First-principles data

## 1T-PtS2 (P-3m1), +2.25% shear strain between [11-20] and [0001]
r²SCAN+D3(BJ) results
calculated minimum vertical band gap: 0.972 eV